Calculated properties

| Compound | Space group | Case | Theory | Remark | Result |
|---|---|---|---|---|---|
| La3RuIn | R3c | - | DFT (r2SCAN) | - | DOS within ~0.4 eV of E_F 0.734 states/eV per atom |
| U2N2Te | P-3m1 | - | DFT (r2SCAN) | - | DOS within ~0.4 eV of E_F 0.834 states/eV per atom; DOS spin polarization near E_F 98.96 %; largest local magnetic moment (spin contribution) 1.611 Bohr magnetons |
| La6SnBi | P4/mmm | neutral Bi-on-La antisite (next to 2 Bi, 8 La and 2 Sn), 32-atom cell | DFT (r2SCAN) | - | DOS within ~0.4 eV of E_F 1.124 states/eV per atom |
| hexagonal Ga3Sc10As3 | P-62m, No. 189 | Zn-for-Ga substitution, 1 in every 6 substituted | r²SCAN+SOC | - | DOS within ~0.4 eV of E_F 0.681 states/eV per atom |
| tetragonal RhRu3Y4 | P4/mmm, No. 123 | neutral vacancy on the Rh sublattice, periodic cell with 32 atoms | DFT (r2SCAN) | - | DOS within ~0.4 eV of E_F 0.649 states/eV per atom |
| Fe3C-type Pt3Si | - | Sb-for-Si substitution, 1 in every 8 substituted | optB88-vdW | - | DOS within ~0.4 eV of E_F 0.345 states/eV per atom |
| tetragonal Sn3Pd12Cr | P4/mmm, No. 123 | neutral vacancy on the Sn sublattice (site 2 of 2), periodic cell with 32 atoms | DFT (PBEsol) | - | DOS within ~0.4 eV of E_F 0.783 states/eV per atom; DOS spin polarization near E_F 25.47 %; net spin magnetization integrated over the cell 5.082 Bohr magnetons; largest local magnetic moment (spin contribution) 2.838 Bohr magnetons |
| trigonal PtSrBa | P3m1, No. 156 | neutral vacancy on the Sr sublattice, periodic cell with 27 atoms | hybrid DFT (HSE06) | - | DOS within ~0.4 eV of E_F 0.428 states/eV per atom |
| hexagonal Mo2NbTiN4 | P-6m2, No. 187 | neutral Nb on the Mo site, periodic cell with 32 atoms | hybrid DFT (HSE06) | - | DOS within ~0.4 eV of E_F 0.287 states/eV per atom |
| orthorhombic AuAgMg4Ba2Si2 | Amm2, No. 38 | - | optB86b-vdW | - | DOS within ~0.4 eV of E_F 0.435 states/eV per atom |
| orthorhombic Nb2BaNaO6 | Cmmm, No. 65 | neutral O interstitial, periodic cell with 30 atoms | MS-PBEl | - | DOS within ~0.4 eV of E_F 0.112 states/eV per atom |
| orthorhombic InZn3Ca4 | Fmmm, No. 69 | - | DFT (r2SCAN) | - | DOS within ~0.4 eV of E_F 0.566 states/eV per atom |
| cubic Pd3CdO4 | Pm-3n, No. 223 | neutral vacancy on the Cd sublattice, periodic cell with 32 atoms | r²SCAN+rVV10 | - | DOS within ~0.4 eV of E_F 0.258 states/eV per atom |
| tetragonal Pt2TiMgSr | I-4m2, No. 119 | Ca-for-Mg substitution, 1 in every 5 substituted | OFR2 | - | DOS within ~0.4 eV of E_F 0.861 states/eV per atom |
| tetragonal MnVZr2Ge2 | P-4m2, No. 115 | Cu-for-Mn substitution, 1 in every 4 substituted | DFT (PBEsol) | doubtful | DOS within ~0.4 eV of E_F 0.681 states/eV per atom; DOS spin polarization near E_F 1.42 %; net spin magnetization integrated over the cell 2.018 Bohr magnetons; largest local magnetic moment (spin contribution) 1.728 Bohr magnetons |
| anti-ThCr2Si2-type BiLa2O2 | - | Li-for-Bi substitution, 1 in every 5 substituted | r²SCAN+SOC | - | DOS within ~0.4 eV of E_F 0.181 states/eV per atom |